crystal; symmetry; system; method; remark; result
cubic CaSiO3 perovskite; Pm-3m; Co substituting for Ca, 1 in 7; GAM; -; "net spin magnetization integrated over the cell 3 Bohr magnetons; largest single-site spin moment (m_max) 2.594 Bohr magnetons"
Hf2MoPd; Fm-3m; (110) surface plane, 6.9 Å slab; HSE06 hybrid DFT; -; density of states within about 0.2 eV of the Fermi energy 0.598 states/eV per atom
NbScSi; P4/nmm; neutral scandium-site vacancy, relative to the pure elements, supercell of 24 atoms; r2SCAN meta-GGA; -; ΔEf 3.44 eV
BaNb6O9Zn; I212121; distant pair; r2SCAN meta-GGA; -; density of states within about 0.4 eV of the Fermi energy 0.333 states/eV per atom
Ca6NbO8; I4/mmm; neutral native niobium interstitial, relative to the pure elements, supercell of 30 atoms; SevenNet-0 (machine-learned potential); -; ΔEf 4.17 eV
Ge4MoW; Cmmm; -; BLYP; -; density of states within about 0.4 eV of the Fermi energy 0.265 states/eV per atom
SSe2Sr3; Immm; -; DFT (PBEsol); without LO-TO splitting; highest-frequency Γ mode without LO–TO splitting 202 cm-1
TiNi3Si8; R-3m; -; LAK; doubtful: it includes the strain energy of another functional's geometry; formation energy -0.17 eV/atom
Os2Si2Y; I4/mmm; neutral silicon-site vacancy, supercell of 25 atoms; r2SCAN+SOC; -; density of states within about 0.4 eV of the Fermi energy 0.565 states/eV per atom
Hf4SSe6Te; Cm; -; vdW-DF2; -; theoretical minimum vertical band gap 0.290 eV
Co3Fe; I4/mmm; -; DFT-LDA; -; "density of states within about 0.4 eV of the Fermi energy 1.518 states/eV per atom; spin polarisation of the electronic states near the Fermi level -9.86 %; largest single-site spin moment (m_max) 2.339 Bohr magnetons"
Ag2Al; P4/nmm; (101) surface plane, 11.1 Å slab; AM05; doubtful: it includes the strain energy of another functional's geometry; surface energy per unit area 1.19 J/m²
AlCoF6; R-3; -; DFT (PBEsol); -; "stiffness matrix element C13 26.90 GPa; stiffness matrix element C33 129.7 GPa; stiffness matrix element C44 61.16 GPa; largest single-site spin moment (m_max) 3.105 Bohr magnetons; Voigt-Reuss-Hill Poisson ratio ν_VRH 0.028; polycrystalline longitudinal elastic wave velocity vl 5.104 km/s"
AgCa6Ga5; Cmmm; (100) surface plane, 7.7 Å slab; r2SCAN meta-GGA; doubtful: it includes the strain energy of another functional's geometry; surface energy per unit area 0.79 J/m²
AlBaFSi; P4/nmm; (101) surface plane, 11.5 Å slab; r2SCAN meta-GGA; -; ionization energy 3.81 eV
C6MoNbW4; P-6m2; neutral antisite molybdenum on the tungsten sublattice (site 1 of 2), relative to the pure elements, supercell of 48 atoms; r2SCAN meta-GGA; -; ΔEf 0.03 eV
CuGa5Te8; C2; neutral Te vacancy (site 3 of 4), 42-atom cell, from the pure elements; HSE06 hybrid DFT; doubtful: it includes the strain energy of another functional's geometry; ΔEf 1.95 eV
Pt16Si9Zn2; P1; two dopants in close proximity; TM; -; density of states within about 0.4 eV of the Fermi energy 0.222 states/eV per atom
Cu3Au-type Ni3Pt; -; (311) surface plane, 6.5 Å slab; DFT (PBEsol); doubtful; net magnetic moment μ 0.64 μB/atom
CaPd4Sb3Sr2; P-4m2; neutral palladium-site vacancy (site 3 of 3), supercell of 30 atoms; DFT (PBEsol); -; density of states within about 0.4 eV of the Fermi energy 0.469 states/eV per atom
GePdPt; P63mc; -; PET-OMAD-S (machine-learned potential); -; "stiffness matrix element C44 63.00 GPa; Voigt-Reuss-Hill Poisson ratio ν_VRH 0.359; polycrystalline longitudinal elastic wave velocity vl 4.191 km/s; shear sound speed (polycrystalline) 1.964 km/s; θD from the mean sound velocity 264.1 K"
STeW; -; 2D sheet; optPBE-vdW; -; EA 3.98 eV
FGaS; Pnnm; 2D sheet, 4L; PBEsol+D3; -; EA 5.15 eV
AgAl2Cu4Ni; R3m; -; HSE06 hybrid DFT; doubtful: it includes the strain energy of another functional's geometry; formation energy -0.16 eV/atom